Computed values

crystal & space group & case & method & result \\
\hline
CdZn6Se7 & R3m, No. 160 & biaxial ε_∥ = +1.5%, (0001) plane & r²SCAN & m_h* (harmonic average over directions) 0.431 m_0; strain-induced change in total energy 3.940 meV/atom; direction-averaged in-plane stress σ_ip (positive for tension) 1.753 GPa \\
ZnSbSe2I & C2/m, No. 12 & - & PBEsol & m_h* (harmonic average over directions) 0.431 m_0 \\
GeF2O3S2 & P3121, No. 152 & - & r2SCAN+D3(BJ) & m_h* (harmonic average over directions) 1.402 m_0 \\
C7H5Br2NO2 & P-1 & at 2 GPa & r2SCAN+D3(BJ) & m_h* (harmonic average over directions) 2.343 m_0 \\